First-principles data

Within GGA-PBEsol, Pb1 S5 Sn4 in I4/mmm (under uniaxial strain of +1% in the [110] direction) is found to have an average Poisson strain of -0.087 %. Bi1 Sc1 Se2 Te1 in R3m was studied in GGA-PBE, where its directionally averaged hole effective mass (harmonic mean) equals 0.944 m₀.